With HSE12, we obtain for trigonal Cd1 Hg5 Te6 (#156) a calculated minimum direct band gap of 0.324 eV.